DFT results

hydroxylated hexagonal La2O3(0001) (10.0 OH/nm²), surface O atom (bonded to 3 La, and to Al of the adsorbate; 0.8 Å below the adsorbate-free surface's top heavy atom) beside the adsorbed product of the step O-AlEt2* + H2O → O-AlEt(OH)* + C2H6 (earlier: AlEt3 monomer binds at O-H and loses Et as C2H6), 0.83 nm⁻² coverage by r2SCAN+rVV10 (remark: one of several forms of this termination; the surface is metastable, as it has a lower form; the product may have lower forms) => min. O-La bond distance 2.47 Å, O-La bond length (max) 2.59 Å, distance from surface O to the bonded Al atom of the adsorbate 1.75 Å